According to transition-state theory on rev-vdW-DF2//r²SCAN+rVV10, the reaction [CHO2]* + HfCl4 → Cl* + [CHO2]HfCl3* at a full inhibitor layer of HCOOH (bound by HCOOH → CHO2* + ½ H2; 6.7 per nm²) on clean (111) surface of copper (1.48 nm² cell, gas at 10 Pa) (remark: not checked against measurements; with estimated vibrations) has a k_B T² d ln k/dT for the reaction from the adsorbed state at 250 °C of 0.07 eV, a log10 of the rate constant from the adsorbed state in s⁻¹ at 250 °C of 12.4, a log10(k_rev/s⁻¹) at 250 °C of 8.2 and a log10 of the forward rate per site in s⁻¹ at 250 °C, ignoring the reverse reaction of 4.1.
According to transition-state theory on r²SCAN+rVV10, the reaction N-H* + Ru(EtCp)2 → N-Ru(EtCp)* + EtCpH (Ru(EtCp)2 = bis(ethylcyclopentadienyl)ruthenium) at a full inhibitor layer of methanesulfonic acid (bound by MeSO3H + NH2* → CH3SO3* + NH3; 3.4 per nm²), less one molecule per cell, on amorphous Si3N4 with 4.3 NH2 and 4.3 NH per nm² (1.16 nm² cell, gas at 10 Pa) (remark: not checked against measurements; a spectator ligand has slipped on or left its metal; an unconfirmed saddle; its edge-sharing tetrahedra may be unusually reactive; one patch of a glass that a learned potential made; the slab has a lower form; with estimated vibrations) has a k_B T² d ln k/dT for the reaction from the adsorbed state at 250 °C of 3.26 eV, a log10 of the prefactor of the reaction from the adsorbed state in s⁻¹ at 250 °C of 12.9, a log10 of the rate constant from the adsorbed state in s⁻¹ at 250 °C of -18.5, a log10(k_rev/s⁻¹) at 250 °C of 1.4 and a log10 of the fraction of impinging molecules that react at 250 °C of -29.3.
According to transition-state theory on r²SCAN+rVV10, the reaction SiH3(NiPr2) → SiH2(NiPr2)* + H* (SiH3(NiPr2) = (diisopropylamino)silane) at a full inhibitor layer of butanethiol (bound by BuSH → C4H9S* + ½ H2; 5.7 per nm²) on clean (0001) surface of ruthenium (1.57 nm² cell, gas at 10 Pa) (remark: not checked against measurements; from a constrained structure, not a true saddle; with estimated vibrations) has a k_B T² d ln k/dT for the reaction from the adsorbed state at 250 °C of 4.85 eV, a log10 of the prefactor of the reaction from the adsorbed state in s⁻¹ at 250 °C of 12.7, a log10 of the rate constant from the adsorbed state in s⁻¹ at 250 °C of -34.0 and a log10 of the fraction of impinging molecules that react at 250 °C of -48.9.
At the transition-state theory on r²SCAN+rVV10 level, the reaction Si-H* + B2H6 → Si-B2H5* + H2 on H/Si(110) (1 H on each first-layer Si) (1.25 nm² cell, gas at 10 Pa) (remark: this method missed its lab check on sticking probabilities; a lower path may exist) shows a k_B T² d ln k/dT for the reaction from the adsorbed state at 250 °C of 1.62 eV, a log10 of the prefactor of the reaction from the adsorbed state in s⁻¹ at 250 °C of 11.6, a log10 of the rate constant from the adsorbed state in s⁻¹ at 250 °C of -4.0, a log10(k_rev/s⁻¹) at 250 °C of 8.6 and a log10 of the fraction of impinging molecules that react at 250 °C of -17.5.
According to transition-state theory on optB88-vdW//r²SCAN+rVV10, the reaction RuCp2 → C10H9Ru* + H* (by C-H scission, on the surface's metal atoms; RuCp2 = bis(cyclopentadienyl)ruthenium) at a full inhibitor layer of ethanol (bound by EtOH → C2H5O* + ½ H2; 6.7 per nm²) on clean (100)-oriented TiN surface (1.78 nm² cell, gas at 10 Pa) (remark: not checked against measurements; from a constrained structure, not a true saddle; with estimated vibrations) has a k_B T² d ln k/dT for the reaction from the adsorbed state at 250 °C of 3.25 eV, a log10 of the rate constant from the adsorbed state in s⁻¹ at 250 °C of -18.5 and a log10 of the fraction of impinging molecules that react at 250 °C of -30.0.
At the transition-state theory on optB88-vdW//r²SCAN+rVV10 level, the reaction OH* + PhPO3H2 → C6H6O3P* + H2O (with further changes of bonds; PhPO3H2 = phenylphosphonic acid) on amorphous HfO₂ with 6.7×10¹⁴ OH/cm² (1.19 nm² cell, gas at 10 Pa) (remark: r2SCAN+rVV10 missed its lab check on sticking probabilities; one patch of a glass that a learned potential made; with estimated vibrations) shows a k_B T² d ln k/dT for the reaction from the adsorbed state at 250 °C of 0.14 eV, a log10 of the rate constant from the adsorbed state in s⁻¹ at 250 °C of 11.0 and a log10 of the fraction of impinging molecules that react at 250 °C of 0.0.
According to transition-state theory on rev-vdW-DF2//r²SCAN+rVV10, the reaction O-H* + HfCp(NMe2)3 → O-Hf(C5H5)(NMe2)2* + HNMe2 (HfCp(NMe2)3 = (cyclopentadienyl)tris(dimethylamido)hafnium) at a full inhibitor layer of trimethoxy(propyl)silane (bound by Si(nPr)(OMe)3 + H* → SiC5H13O2* + CH4O; 2.8 per nm²), less one molecule per cell, on amorphous SiO2 with 4.1 OH per nm² (1.45 nm² cell, gas at 10 Pa) (remark: not checked against measurements; from a constrained structure, not a true saddle; one patch of a glass that a learned potential made; the slab has a lower form; the top may be a constrained point on the way into the layer; with estimated vibrations) has a k_B T² d ln k/dT for the reaction from the adsorbed state at 250 °C of 1.35 eV, a log10 of the rate constant from the adsorbed state in s⁻¹ at 250 °C of -2.8 and a log10 of the fraction of impinging molecules that react at 250 °C of -14.8.
At the transition-state theory on optB88-vdW//r²SCAN+rVV10 level, the reaction Mo(PhEt)2 → C16H19Mo* + H* (by C-H scission; Mo(PhEt)2 = bis(ethylbenzene)molybdenum) at a full inhibitor layer of bis(dimethylamino)dimethylsilane (bound by SiMe2(NMe2)2 → SiC6H17N2* + ½ H2; 2.0 per nm²), less one molecule per cell, on bare Mo(110) (1.54 nm² cell, gas at 10 Pa) (remark: not checked against measurements; a spectator ligand has slipped on or left its metal; with estimated vibrations) shows a k_B T² d ln k/dT for the reaction from the adsorbed state at 250 °C of 0.07 eV, a log10 of the rate constant from the adsorbed state in s⁻¹ at 250 °C of 12.4 and a log10(k_rev/s⁻¹) at 250 °C of 9.0.
At the transition-state theory on HSE06-D3(BJ)//r²SCAN+rVV10 level, the reaction C4H12NOSi* + H2O → C4H13NOSi + OH* at a full inhibitor layer of bis(dimethylamino)dimethylsilane (bound by SiMe2(NMe2)2 + H* → SiC4H12N* + C2H7N; 2.3 per nm²) on hydroxylated monoclinic ZrO2(-111), with 4.5 bridging OH per nm² (1.33 nm² cell, gas at 10 Pa) (remark: r2SCAN+rVV10 missed its lab check on layers' densities and losses; a higher saddle may lie on the way) shows a k_B T² d ln k/dT for the reaction from the adsorbed state at 250 °C of 1.48 eV, a log10 of the rate constant from the adsorbed state in s⁻¹ at 250 °C of -1.6, a log10(k_rev/s⁻¹) at 250 °C of 3.1 and a log10 of the fraction of impinging molecules that react at 250 °C of -10.2.
According to transition-state theory on optB88-vdW//r²SCAN+rVV10, the reaction Hf(NMe2)4 → C8H23HfN4* + H* (by C-H scission; Hf(NMe2)4 = tetrakis(dimethylamido)hafnium) on clean (110) surface of tungsten (1.13 nm² cell, gas at 10 Pa) (remark: r2SCAN+rVV10 missed its lab check on sticking probabilities) has a k_B T² d ln k/dT for the reaction from the adsorbed state at 250 °C of 0.33 eV, a log10 of the rate constant from the adsorbed state in s⁻¹ at 250 °C of 10.1, a log10(k_rev/s⁻¹) at 250 °C of 2.7 and a log10 of the fraction of impinging molecules that react at 250 °C of 0.0.
According to transition-state theory on rev-vdW-DF2//r²SCAN+rVV10, the reaction O-H* + SiMe2(nBu)(NMe2) → O-SiMe2(nBu)* + HNMe2 (SiMe2(nBu)(NMe2) = butyl(dimethylamino)dimethylsilane) on amorphous Al₂O₃ with 7.2×10¹⁴ OH/cm² (2.22 nm² cell, gas at 10 Pa) (remark: this method missed its lab check on sticking probabilities; a lower path may exist; one patch of a glass that a learned potential made; the slab has a lower form) has a k_B T² d ln k/dT for the reaction from the adsorbed state at 250 °C of 0.95 eV, a log10 of the rate constant from the adsorbed state in s⁻¹ at 250 °C of 3.0, a log10(k_rev/s⁻¹) at 250 °C of -1.8 and a log10 of the fraction of impinging molecules that react at 250 °C of -7.5.